Calculated properties

orthorhombic O4SiSn [P222_1] | MACE-MPA-0 (machine-learned potential) | volume per atom 18.7 Å3/atom
tetragonal Ba3In2O6 [I4/mmm], under biaxial strain of -1% in the (110) plane | r²SCAN | strain energy Es 2.214 meV atom⁻¹ | direction-averaged in-plane stress σip (positive for tension) -2.074 GPa
monoclinic Cd6S5Se [C2/m] | PET-MAD-S 1.6 (machine-learned potential) | minimum optical phonon frequency ω_min at the Γ point (imaginary modes negative) 70.04 1/cm
tetragonal Ga2HfN4Zn [I-42m] | RPA@r2SCAN | ΔEf -0.75 eV/atom
trigonal AlIn3N3P [P3m1] | GGA-PBEsol | minimum optical phonon frequency ω_min at the Γ point (imaginary modes negative) 55.45 1/cm
tetragonal NbRu3Ti2 [P4/mmm] | OFR2 | D(E) averaged from about 0.2 eV below to about 0.2 eV above EF 0.583 states/eV per atom
ω-titanium, +1.2% strain applied along the [1-100] axis | AM05 (remark: doubtful: the average over energy may be far from the value at the Fermi level itself, and can even change the other way) | D(E) averaged from about 0.2 eV below to about 0.2 eV above EF 1.007 states/eV per atom
monoclinic HfLa2O7Zr [Cm] | MACE-MPA-0 (machine-learned potential) | ΔEf -3.60 eV/atom
Sr2Ru4Si3Ge [Amm2], at 10 GPa | r²SCAN | largest Ru–ligand distance in the first coordination shell 2.419 angstrom | volumetric strain -9.075 %
CsLiTeCl6 [P312] | r²SCAN (remark: without LO-TO splitting) | maximum zone-center phonon frequency (no LO-TO splitting) 301 1/cm
CdGaSbTe [R3m], +2.25% biaxial strain in the (0001) plane, other dimensions held | HSE | theoretical band gap Eg 0.34 eV
IrAgCu2 [P4/mmm], at 5 GPa | HSE (remark: without LO-TO splitting) | maximum zone-center phonon frequency (no LO-TO splitting) 231 1/cm